DFT results

A neutral Ge vacancy in GeSiO4 (space group P-421m) (24-atom cell) was studied in HSEsol, where its calculated widest DOS gap near the Fermi level EF equals 3.013 eV, its M_tot per cell equals 4 Bohr magnetons and its largest single-site spin moment (m_max) equals 0.626 Bohr magnetons.

Within HSE06, galena (PbS) is found to have a calculated widest DOS gap near the Fermi level EF of 0.907 eV and a calculated E_LUMO − E_HOMO of 0.907 eV. Measurements on it find a band gap of 0.41 eV (direct).

Within PBEsol, the Br_{S} defect (next to 2 Sn and 1 Ti) in TiSn₃S₈ (space group R3̄m) (1 in every 16 substituted) is found to have a calculated widest DOS gap near the Fermi level EF of 0.569 eV and a calculated E_LUMO − E_HOMO of 0.000 eV.

Within HSE06, the neutral V_{Sn} defect in CaSn₂O₅ (space group Cmcm) (48-atom supercell) is found to have a calculated widest DOS gap near the Fermi level EF of 2.791 eV, a calculated E_LUMO − E_HOMO of 2.791 eV, a M_tot per cell of 2 Bohr magnetons and a largest single-site spin moment (m_max) of 0.626 Bohr magnetons.